Simulation summary

Compound, Space group, System, Theory, Remark, Result
aqueous cleavage of the Ti-N bond of Ti(OOH)(OH)2-NHTi(OH)3 (a cluster model of titanium nitride in peroxide) by HF2⁻, -, "pathway with the entering group first bound to the metal, at 1 M etchant with 3 more explicit waters", ωB97M-V/SMD//B3LYP-D4, "this method missed its lab check; no saddle was found, so a constrained structure stands in for it; a structure keeps a stray imaginary mode; includes the metal's uptake of water; the metal may hold too few waters; forms with a further bridge, which can be much lower, were left out", "relative free energy of TS2 at 25 °C (Ti-N cleavage, separated reactants taken as zero) -25.2 kJ mol⁻¹"
cubic RuAl, Pm-3m, "Si randomly substituted for Al, Al-site fraction 24%, overall site fraction 11.8/100", LDA on PBEsol geometries, -, density of states at the Fermi level 0.70 states/(eV atom)
clean Cu(111), -, "surface Cu atom (bonded to H and 9 Cu; 0.1 Å above the adsorbate-free surface's top heavy atom; one of 3 alike) beside the adsorbed product of the step BH3 → BH2* + H*, surface coverage 1.14 nm⁻²", r2SCAN+rVV10, the product may have lower forms, Cu–H bond length 1.73 Å; minimum Cu–Cu bond length 2.51 Å; longest Cu–Cu bond length 2.55 Å
Ga-Zn-O in the amorphous phase (Ga:Zn at. ratio 1:5), -, "O atom (neighbours Zn at 1.87 Å (which has 3 O), Zn at 1.89 Å (4 O), Zn at 1.89 Å (4 O), Zn at 2.20 Å (5 O); 3.66 Å from the defect) at an O vacancy (charge +2; the missing O was bonded to 4 Zn; nearest metals Zn at 2.3 Å, Zn at 2.4 Å, Zn at 2.6 Å, Zn at 3.3 Å and Zn at 3.4 Å)", r2SCAN with a full core hole, such values missed their lab check; a learned potential made the glass, O K-edge NEXAFS onset shift referenced to the same atom without the defect -0.33 eV; E_centroid(with defect) − E_centroid(without defect) for the same atom's O K-edge absorption -0.12 eV
AlN, -, "pair made of S at the N position and Ga at the Al position, q = +1", r²SCAN, "such values missed their lab check, which had only other elements", "initial-state ΔEB(Al 2p) w.r.t. perfect crystal (avg. of 2 atoms at r = 2.8 Å from defect center, lower-valued of 2 site types at this r) 0.69 eV; Al 2p BE shift vs. defect-free bulk in the initial-state approximation (single atom 2.8 Å from the defect centre, higher-valued of 2 environments at this distance) 0.77 eV; initial-state Al 2p BE shift vs. pristine bulk (one atom, 3.0 Å from defect center) 0.63 eV; initial-state Al 2p BE shift vs. pristine bulk (one atom, 3.2 Å from defect center) 0.40 eV; mean initial-state Al 2p binding energy shift of 2 atoms at 3.6 Å from the defect centre, relative to the pristine crystal 0.36 eV; initial-state Al 2p BE shift vs. pristine bulk (one atom, 3.8 Å from defect center) 0.29 eV"
O vacancy near an interface of the HfO2/SiO2/Si(001) stack, -, "0.1 Å into the amorphous HfO2 from interface 3, the second interface of SiO2 with HfO2, at a site bonded to 2 Hf + 1 Si, Fermi level at the VBM of Si, against O2 molecules", HSE06, one site in one model; a lower structure may be missing; not checked against measurements, "ΔEf, charge state +2 5.32 eV"
a-In–Ga–Zn–O with cation ratio In:Ga:Zn = 1:3:6, -, "O atom (neighbours Ga at 1.84 Å (which has 3 O), Zn at 1.94 Å (4 O), In at 2.08 Å (5 O); 2.92 Å from the defect) at an O vacancy holding one H (charge 0; as H on metal; the missing O was bonded to 2 Ga and 1 Zn; nearest metals Ga at 1.7 Å, Zn at 2.0 Å, Ga at 2.3 Å, Zn at 3.2 Å and Ga at 3.3 Å)", LAK on r2SCAN geometries, not checked against measurements; a learned potential made the glass; this form is never the stable one in HSE06, isotropic ¹⁷O hyperfine constant a_iso -38.8 MHz; ¹⁷O HFC tensor principal value of least magnitude -22.3 MHz; ¹⁷O hyperfine tensor eigenvalue of second-largest magnitude -22.9 MHz; largest-magnitude principal value of the ¹⁷O hyperfine tensor -71.3 MHz
product complex of the gas-phase silylation Pt(acac)2 + SiHCl3 → Pt(SiCl3)(acac) + Hacac, -, "singlet; Hacac: acetylacetone (enol), acac: acetylacetonate", PBE0-D3(BJ)//ωB97X-D3(BJ), not checked against measurements, enthalpy relative to the separated reactants at 298 K -91.0 kJ mol⁻¹
clean Rh(111), -, "band of the antisymmetric Rh-N stretch of NH2 bonded to two Rh (2 modes per cell) at the reacting site after the step N2H4 → NH2* + NH2* (N2H4 dissociates at its N-N bond), cell covering 1.0 square nanometres", rev-vdW-DF2, the product may have lower forms, ⟨d⟩ of the stretching bonds 2.067 Å
clean GaAs(110) surface, -, "etch step *Ga + *AsH2 + HF(g) → *Ga-F + AsH3(g) (HF turning AsH2 into AsH3; once the site has reacted with 2 HF), computational cell spanning 1.35 nm² in the surface plane", HSE06-D3(BJ)//r2SCAN+rVV10, not checked against measurements; a better way to the gas may need less, "overall energy barrier (largest increase from any state to a subsequent one, including desorption) 1.24 eV"
bare Pt(111), -, "surface Pt atom (bonded to H and 9 Pt; level with the adsorbate-free surface's top heavy atom; one of 5 alike) beside reacted SiH4 (split into SiH (on Pt) and 3 × H (on Pt)), coverage 0.94 per nm²", r2SCAN+rVV10, other products may be lower, Pt–H bond length 1.84 Å; minimum Pt–Pt bond length 2.69 Å; longest Pt–Pt bond length 2.84 Å
amorphous InGaZnO4 of low density (4.75 g/cm³), -, "H atom (neighbours Ga at 1.61 Å (which has 3 O), Zn at 1.95 Å (3 O); nearest O at 2.56 and 2.61 Å) at an O vacancy holding two H (charge 0; as two H on metals; the missing O was bonded to 2 In, 1 Ga and 1 Zn; nearest metals In at 2.0 Å, Ga at 2.3 Å, Zn at 2.6 Å, In at 2.6 Å and Zn at 3.5 Å)", r²SCAN, "such values missed their lab check, which had only other elements; a learned potential made the glass; includes a lasting rearrangement of the glass", ²H QCC (C_Q) 0.066 MHz; electric field gradient asymmetry parameter 0.19